DFT results

[transition-state theory on r2SCAN+rVV10 (no better than guessing on published processes)] Cl/Si(100)-(2×1) (1 Cl per dimer atom) vs a-SiO₂ (OH density 4.1 nm⁻²), initial uptake of RuO4 with no inhibitor, under 10 Pa of precursor (remark: this method missed its lab check on sticking probabilities; first steps on ideal surfaces, not a film's selectivity; one patch of a glass that a learned potential made; the limits are for a further step that takes 1 s or no time; the slab has a lower form; this approach missed its lab check on selectivity; uptake on Cl-terminated Si may be too high): lower bound for the base-10 logarithm of the ratio of uptake rates on Cl-passivated Si versus SiO₂ at 150 °C = 11.3, lower bound for the base-10 logarithm of the ratio of uptake rates on Cl-passivated Si versus SiO₂ at 250 °C = 10.0, lower bound for the base-10 logarithm of the ratio of uptake rates on Cl-passivated Si versus SiO₂ at 350 °C = 9.1, upper bound on log10 of the ratio of the uptake rate on Cl-terminated Si to that on SiO₂ at 150 °C = 23.4, upper bound on log10 of the ratio of the uptake rate on Cl-terminated Si to that on SiO₂ at 250 °C = 22.0, upper bound on log10 of the ratio of the uptake rate on Cl-terminated Si to that on SiO₂ at 350 °C = 21.1